Computed values

Calculations on an orthorhombic (Pca2_1) Hf₀.₅Zr₀.₅O₂(001) ferroelectric capacitor with Mo(110) electrodes at zero bias (8 cation layers thick, ordered cation sublattice, bcc Mo matched to the film's in-plane cell, single-domain model with abrupt interfaces, polarization taken relative to cubic fluorite, Nb-substituted first electrode plane at the top interface, polarization pointing away from that interface) with r2SCAN+rVV10 (remark: not checked against measurements) yield a shift of the top interface's electron barrier from the unmodified interface's of -0.52 eV.
Calculations on a short-circuited Pt(111)/wurtzite Al₀.₆₇Sc₀.₃₃N(0001)/Pt(111) capacitor (8 cation planes, zigzag-chain ordering, coherently strained fcc Pt, abrupt single-domain, Ru-substituted first electrode plane at the top interface, P away from the top interface) with r2SCAN+rVV10 (remark: not checked against measurements; an electrode reconstructed) yield a shift of the top interface's electron barrier from the unmodified interface's of -0.25 eV.
Calculations on a short-circuited Mo(110)/wurtzite Al₀.₆₇Sc₀.₃₃N(0001)/Mo(110) capacitor (8 cation planes thick, ordered alloy with zigzag chains of the rarer cation, bcc Mo strained to fit the film, abrupt single-domain model, with Ta in place of the metal of the electrode's first plane at its top interface, polarized toward the top interface) with PBEsol on r2SCAN+rVV10 geometries (remark: not checked against measurements) yield a shift of the top interface's electron barrier from the unmodified interface's of 0.02 eV.
With TASK on r2SCAN+rVV10 geometries, we obtain for a shorted capacitor of wurtzite Al0.67Sc0.33N (0001) between Ti-ended TiN(111) electrodes (8 cation planes thick, ordered alloy with zigzag chains of the rarer cation, rock-salt TiN strained to fit the film, abrupt single-domain model, with Nb in place of the metal of the electrode's first plane at its top interface, polarized toward the top interface) (remark: not checked against measurements; the electrode is strained by up to 5.6%) a shift of the top interface's electron barrier from the unmodified interface's of -0.14 eV.